{"compound": "Cu3AgIn4Te8", "space_group": "#8", "method": "DFT-HSE06", "remark": "doubtful: it includes the strain energy of another functional's geometry", "mixing enthalpy with respect to Pmn21 AgInTe2 and Pmn21 CuInTe2 [meV/atom]": 2.318}